{"formula": "O vacancy decorated with 2 H atoms near the amorphous Al₂O₃/amorphous SiO₂ interface", "case": "2.6 Å from interface 1 on the amorphous Al₂O₃ side", "xc": "r²SCAN", "remark": "one site in one model; a nearby site is lower; a lower state of another sort isn't counted; a lower structure may be missing; the passivant doesn't stay bonded at the defect; an unsure charge correction; not checked against measurements", "H binding energy, positive when bound, referenced to 2 separate H_i 2.1 Å into a-Al₂O₃, EF at the VBM of a-Al₂O₃ [eV]": -0.04}